DFT results

When an O atom (bonded to 1 In, 1 Ga and 1 Zn; to 1 In, 1 Ga and 2 Zn without the defect; 2.77 Å from the defect) at interstitial H (charge +1; as a hydroxyl; nearest metals Zn at 2.3 Å, Zn at 2.6 Å, Zn at 2.6 Å, Zn at 2.7 Å and Ga at 2.8 Å) in amorphous InGaZnO4 is calculated with r2SCAN meta-GGA (remark: such values missed their lab check; a learned potential made the glass), the C_Q (e²qQ/h) of ¹⁷O is 3.95 MHz and the η (EFG) is 0.56.